DFT results

When intermetallic NbWRu2Co2 (Imm2, no. 44) is calculated with LDA, the magnetic moment is 0.0 μB per atom.

We ran PBEsol on La2Fe2O3S2 (I4/mmm, no. 139) (+2.4% uniaxial strain along [110], other dimensions held) and found that its magnetic moment is 0.9 μB per atom.

When the scandium cobalt vanadium oxide Sc2CoVO6 (R3, no. 146) is calculated with HLE16, the magnetic moment is 0.4 μB per atom.

We ran PBEsol on SrRuTeO6 (P312) (-0.75% biaxial strain in the (0001) plane) and found that its magnetic moment is 0.2 μB per atom.

When C12H11Cl3CoN6 (P-1, no. 2) (at 1 GPa) is calculated with optB86b-vdW, the magnetic moment is 0.1 μB per atom.

We ran r2SCAN+rVV10+SOC on NiOBr (Pmmn, no. 59) and found that its magnetic moment is 0.3 μB per atom.

When Sr2IrInO6 (C2/m) is calculated with r²SCAN, the magnetic moment is 0.2 μB per atom.

We ran LDA+U on monoclinic FeNbO4 (P2/c, no. 13) (-1% biaxial strain in the (001) plane) and found that its magnetic moment is 0.8 μB per atom.